r²SCAN+rVV10 shifted to the HSE06 gap gives C₂O₂N₂Br₂ (space group P2₁2₁2₁, No. 19) an a-axis refractive index at 589 nm of 1.78, an index of refraction along b at a wavelength of 589 nm of 2.08 and a real part of the refractive index for E ∥ c at 589 nm of 1.68.

r²SCAN+rVV10 shifted to the HSE06 gap predicts that Na₃Mn₂PaTe₆ (space group C2/m, No. 12) has a refractive index at 589 nm normal to the ab plane of 3.05, an index of refraction along b at a wavelength of 589 nm of 4.25 and an a-axis refractive index at 589 nm of 4.58.

r²SCAN+U+rVV10 shifted to the HSE06 gap gives CaCo₂Mn₄O₁₂ (space group P1, No. 1) a refractive index at 589 nm normal to the ab plane of 2.15, a n (λ = 589 nm, E nearly ⊥ bc) of 2.56 and a refractive index at 589 nm in a direction 7° from the b axis of 2.57.

r²SCAN+U shifted to the HSE06 gap predicts that BaNiTeO₆ (space group P312, No. 149) has a no(589 nm) of 2.33 and a real part of the refractive index for E ∥ c at 589 nm of 2.10.

r²SCAN shifted to the HSE06 gap predicts that InMoSbO6 (space group P42nm) has a no(589 nm) of 2.70 and a real part of the refractive index for E ∥ c at 589 nm of 2.77.

r²SCAN+rVV10 shifted to the HSE06 gap gives C₉H₁₄ClNO₆ (space group C2/c, No. 15) a n(589 nm) at 44° from the a axis of 1.52, an index of refraction along b at a wavelength of 589 nm of 1.83 and a refractive index (589 nm, 32° from c) of 1.86.

r²SCAN+rVV10 shifted to the HSE06 gap gives C₁₇H₁₄Cu₂I₂NP (space group P1̄, No. 2) a refractive index (589 nm, 42° from c) of 1.96, a refractive index at 589 nm in a direction 23° from the b axis of 2.04 and a n(589 nm) at 47° from the a axis of 2.06.

r²SCAN shifted to the HSE06 gap predicts that CaCuW₂O₈ (space group P1̄, No. 2) has a refractive index (589 nm, 16° from c) of 1.96, a n(589 nm) at 19° from the a axis of 2.14 and a refractive index n for 589 nm light polarised nearly perpendicular to (010) of 2.21.

r²SCAN shifted to the HSE06 gap gives K3NiH5 (space group P4/mbm) a no(589 nm) of 1.73 and a real part of the refractive index for E ∥ c at 589 nm of 1.72.

r²SCAN+rVV10 shifted to the HSE06 gap predicts that LiPuBr₄ (space group P2/m, No. 10) has a n(589 nm) at 22° from the a axis of 1.79, an index of refraction along b at a wavelength of 589 nm of 1.86 and a refractive index (589 nm, 20° from c) of 1.87.

r²SCAN shifted to the HSE06 gap gives TlNi₂S₃ (space group P3̄m1, No. 164) a no(589 nm) of 4.12 and a real part of the refractive index for E ∥ c at 589 nm of 3.49.

r²SCAN+rVV10 shifted to the HSE06 gap predicts that Li₃CmI₆ (space group C2, No. 5) has a refractive index approximately perpendicular to (001) at a wavelength of 589 nm of 2.05, a n(589 nm) at 5° from the a axis of 2.07 and an index of refraction along b at a wavelength of 589 nm of 2.07.

r²SCAN shifted to the HSE06 gap gives BaMoO₄ (space group I4₁/amd, No. 141) a no(589 nm) of 1.84 and a real part of the refractive index for E ∥ c at 589 nm of 1.94.

r²SCAN shifted to the HSE06 gap gives Zr(AsO₄)F (space group C2/m, No. 12) an index of refraction along b at a wavelength of 589 nm of 1.79, a n(589 nm) at 14° from the a axis of 1.83 and a refractive index (589 nm, 31° from c) of 1.86.

r²SCAN+U+rVV10 shifted to the HSE06 gap gives C₈H₁₄CoO₁₂ (space group P1̄, No. 2) a refractive index at 589 nm in a direction 37° from the b axis of 1.51, a n(589 nm) at 35° from the a axis of 1.68 and a refractive index (589 nm, 35° from c) of 1.98.

r²SCAN+rVV10 shifted to the HSE06 gap predicts that Cs5S3 (space group I4/m) has a no(589 nm) of 2.01 and a real part of the refractive index for E ∥ c at 589 nm of 2.06.